DFT results

compound  space group  system  method  average nearest-neighbour interatomic distance [Å]  slab thickness between the outermost nuclei [Å]  shortest interatomic contact [Å]
tetragonal CoNi3(1 0 0) surface  No. 139  5.2 Å thick film  DFT (PBEsol)  2.411  3.394  2.408
monoclinic ordered Ta0.5Nb0.5Al3(0 1 0) surface  No. 12  9.6 Å thick film  DFT (PBE)  2.711  7.763  2.662